Calculated properties

At the PET-OMat-S (machine-learned potential) level, a neutral N vacancy (site 2 of 2) in β-diniobium nitride (in the niobium-rich limit, using a cell of 27 atoms) shows a defect formation enthalpy ΔHf of 0.72 eV.